Task: estimate the HSE06 result for a nitrogen atom occupying an oxygen lattice site paired with a copper interstitial in monoclinic hafnium dioxide (remark: another spin is within 0.1 eV).
Answer: total spin moment for q = +4 0 μ_B

Task: estimate the r²SCAN result for a neutral C vacancy in CaCN2 (space group R-3m) (C-rich).
Answer: unrelaxed defect formation energy 9.08 eV and change in total magnetic moment 2 μ_B

Task: estimate the r²SCAN result for the (100) surface of MgSc2O4 (space group Fd-3m) (ending in half a plane of Mg over Sc2O4, from the bulk band edges).
Answer: electron affinity 1.71 eV

Task: estimate the r²SCAN result for the (100) surface of TlF3 (space group Pnma) (ending in F over 2 F, Tl and F).
Answer: E − E_VBM of occupied surface states 0.51 eV and mean in-plane tensile surface stress 0.3 N/m